Within DFT-PBE, h-WO3 (P6/mmm, #191) is found to have a bulk modulus of 178 GPa. In experiments on WO3 (P21/c), the bulk modulus is 27 GPa.
ZnO was studied in DFT (LDA), where its bulk modulus equals 162 GPa. As measured, ZnO (P63mc) has a bulk modulus of 142.56 GPa (wurtzite, single crystal, 298 K, adiabatic, Hill average, ultrasonic pulse).